triclinic TlInH2S2 (P-1) was studied in SOGGA (remark: doubtful: it includes the strain energy of another functional's geometry), where its mixing energy relative to InHS and TlHS in the P-1 structure equals -18.66 meV per atom.